{"compound": "gas-phase ion-pair formation e⁻ + GeH2(NMe2)2 → GeH(NMe2)2⁺ + H⁻ + e⁻", "method": "PBE0-D3(BJ)//ωB97X-D3(BJ)", "remark": "not checked against measurements", "0 K thermochemical limit for the reaction [eV]": 8.55}
{"compound": "the gas-phase dissociative ionization e⁻ + Ti(OEt)3 → Ti(OEt)2 + OEt⁺ (rearranged) + 2 e⁻", "method": "ωB97M-V//ωB97X-D3(BJ)", "remark": "not checked against measurements", "0 K thermochemical limit for the reaction [eV]": 10.81}
{"compound": "ion-pair dissociation of gaseous RuO into Ru⁺ and O⁻ by electron impact", "method": "CCSD(T)//ωB97X-D3(BJ)", "remark": "not checked against measurements; some of this molecule's thresholds have a large triples correction; includes a large, rough spin-orbit shift; an atom's spin-orbit lowering may be too small", "0 K thermochemical limit for the reaction [eV]": 10.66}
{"compound": "gas-phase dissociative ionization e⁻ + VO(OiPr)3 → VO(OiPr)2 + OiPr⁺ (rearranged) + 2 e⁻", "method": "r2SCAN-D4//ωB97X-D3(BJ)", "remark": "not checked against measurements", "0 K thermochemical limit for the reaction [eV]": 9.61}
{"compound": "electron-impact ion-pair formation from gas-phase MoO2F2 giving MoO2F⁺ and F⁻", "method": "B2GP-PLYP-D3(BJ)//ωB97X-D3(BJ)", "remark": "not checked against measurements", "0 K thermochemical limit for the reaction [eV]": 11.64}
{"compound": "gas-phase dissociative electron attachment e⁻ + Te(NMe2) → Te + NMe2⁻", "method": "r2SCAN-D4//ωB97X-D3(BJ)", "remark": "not checked against measurements", "0 K thermochemical limit for the reaction [eV]": 1.39}
{"compound": "ionizing collision of an electron with a free ZrOI2 molecule producing ZrOI + I⁺ + 2e", "method": "CCSD(T)//ωB97X-D3(BJ)", "remark": "not checked against measurements; includes a large, rough spin-orbit shift", "0 K thermochemical limit for the reaction [eV]": 13.89}
{"compound": "gas-phase ion-pair formation e⁻ + MoO2EtCl → Mo(O)EtCl⁺ + O⁻ + e⁻", "method": "PBE0-D3(BJ)//ωB97X-D3(BJ)", "remark": "not checked against measurements", "0 K thermochemical limit for the reaction [eV]": 12.37}
{"compound": "gas-phase EI fragmentation GeH2(NH3) + e⁻ → [GeH(NH3)]⁺ + H + 2e⁻", "method": "r2SCAN-D4//ωB97X-D3(BJ)", "remark": "not checked against measurements", "0 K thermochemical limit for the reaction [eV]": 9.42}
{"compound": "gas-phase ion-pair formation e⁻ + SnCl2(OMe) → SnCl(OMe)⁺ + Cl⁻ + e⁻", "method": "ωB97M-V//ωB97X-D3(BJ)", "remark": "not checked against measurements", "0 K thermochemical limit for the reaction [eV]": 7.50}
{"compound": "gas-phase EI fragmentation WHF5 + e⁻ → [WHF4]⁺ + F + 2e⁻", "method": "r2SCAN-D4//ωB97X-D3(BJ)", "remark": "not checked against measurements", "0 K thermochemical limit for the reaction [eV]": 13.36}
{"compound": "gas-phase dissociative ionization e⁻ + AlCl3(py) → AlCl3 + pyridine⁺ + 2 e⁻", "system": "py: pyridine", "method": "B2GP-PLYP-D3(BJ)//ωB97X-D3(BJ)", "remark": "not checked against measurements", "0 K thermochemical limit for the reaction [eV]": 10.93}
{"compound": "the gas-phase dissociative ionization e⁻ + CrBr → Cr⁺ + Br + 2 e⁻", "method": "CCSD(T)//ωB97X-D3(BJ)", "remark": "not checked against measurements; includes a large, rough spin-orbit shift", "0 K thermochemical limit for the reaction [eV]": 10.09}
{"compound": "ionizing collision of an electron with a free TaFCl3 molecule producing TaCl3 + F⁺ + 2e", "method": "PBE0-D3(BJ)//ωB97X-D3(BJ)", "remark": "not checked against measurements; a ground state's spin is unsure", "0 K thermochemical limit for the reaction [eV]": 23.25}
{"compound": "gas-phase electron-impact dissociative ionization (InCl3)2 + e⁻ → InCl3⁺ + InCl3 + 2e⁻", "method": "r2SCAN-D4//ωB97X-D3(BJ)", "remark": "not checked against measurements", "0 K thermochemical limit for the reaction [eV]": 12.09}
{"compound": "gas-phase dissociative electron attachment e⁻ + SiH2(NMe2) → SiH(NMe2) + H⁻", "method": "ωB97M-V//ωB97X-D3(BJ)", "remark": "not checked against measurements", "0 K thermochemical limit for the reaction [eV]": 1.27}
{"compound": "gas-phase ion-pair formation e⁻ + GaMe2(NH3) → GaMe2⁻ + NH3⁺ + e⁻", "method": "r2SCAN-D4//ωB97X-D3(BJ)", "remark": "not checked against measurements", "0 K thermochemical limit for the reaction [eV]": 9.65}
{"compound": "gas-phase dissociative electron attachment e⁻ + Te(SiMe3) → Te + SiMe3⁻", "method": "CCSD(T)//ωB97X-D3(BJ)", "remark": "not checked against measurements", "0 K thermochemical limit for the reaction [eV]": 1.93}
{"compound": "gas-phase dissociative ionization e⁻ + MoO(NMe2)2 → MoO(NMe2) + NMe2⁺ + 2 e⁻", "method": "PBE0-D3(BJ)//ωB97X-D3(BJ)", "remark": "not checked against measurements; a ground state's spin is unsure; the ion is taken intact, though it has a lower isomer", "0 K thermochemical limit for the reaction [eV]": 11.74}
{"compound": "the gas-phase dissociative ionization e⁻ + Hf(SMe)4 → Hf(SMe)3 + SMe⁺ + 2 e⁻", "method": "PBE0-D3(BJ)//ωB97X-D3(BJ)", "remark": "not checked against measurements", "0 K thermochemical limit for the reaction [eV]": 13.06}
{"compound": "the gas-phase ion-pair formation e⁻ + CFCl2Br → CFClBr⁺ + Cl⁻ + e⁻", "method": "CCSD(T)//ωB97X-D3(BJ)", "remark": "not checked against measurements", "0 K thermochemical limit for the reaction [eV]": 7.75}
{"compound": "dissociative electron attachment to gas-phase GeHFCl yielding Cl⁻ and GeHF", "method": "ωB97M-V//ωB97X-D3(BJ)", "remark": "not checked against measurements", "0 K thermochemical limit for the reaction [eV]": -1.07}
{"compound": "ionizing collision of an electron with a free GaF3 molecule producing GaF2 + F⁺ + 2e", "method": "ωB97M-V//ωB97X-D3(BJ)", "remark": "not checked against measurements", "0 K thermochemical limit for the reaction [eV]": 22.50}
{"compound": "gas-phase EI fragmentation SbOCl + e⁻ → [SbO]⁺ + Cl + 2e⁻", "method": "ωB97M-V//ωB97X-D3(BJ)", "remark": "not checked against measurements", "0 K thermochemical limit for the reaction [eV]": 11.53}